Calculated properties

When AlIr5V6O24 (C2/m) is calculated with r²SCAN+U, the formation energy is -1.87 eV/atom.

When TlScSe2 (R-3m) is calculated with hybrid DFT (HSE06), the formation energy is -1.42 eV/atom.